r2SCAN + T-matrix and Boltzmann transport predicts that substitutional Co in diamond (carbon) (q = +1, n_def = 1 × 10²⁰ cm⁻³, no scattering by free carriers) (remark: this method missed its lab check on dopants that give free carriers) has a mean inverse phonon lifetime at 4 THz from the defect mass difference alone of 0.83 ns⁻¹, a mean inverse phonon lifetime at 6 THz from the defect mass difference alone of 6.3 ns⁻¹, a mean inverse phonon lifetime at 8 THz from the defect mass difference alone of 42 ns⁻¹, a mean inverse phonon lifetime at 12 THz from the defect mass difference alone of 350 ns⁻¹, a mean inverse phonon lifetime at 16 THz from the defect mass difference alone of 86 ns⁻¹ and a mean inverse phonon lifetime at 24 THz from the defect mass difference alone of 74 ns⁻¹.

r2SCAN + T-matrix and Boltzmann transport gives Ag incorporated on the C sublattice in 4H-silicon carbide [P6₃mc, no. 186] (4H, hexagonal carbon site, +3 charge state, defect density 1e20 cm⁻³, electron-phonon scattering neglected) (remark: this method missed its lab check on dopants that give free carriers) a mean inverse phonon lifetime at 2 THz from the defect mass difference alone of 1.1 ns⁻¹, a mean inverse phonon lifetime at 3 THz from the defect mass difference alone of 7.9 ns⁻¹, a mean inverse phonon lifetime at 4 THz from the defect mass difference alone of 50 ns⁻¹, a mean inverse phonon lifetime at 6 THz from the defect mass difference alone of 350 ns⁻¹, a mean inverse phonon lifetime at 8 THz from the defect mass difference alone of 85 ns⁻¹ and a mean inverse phonon lifetime at 12 THz from the defect mass difference alone of 74 ns⁻¹.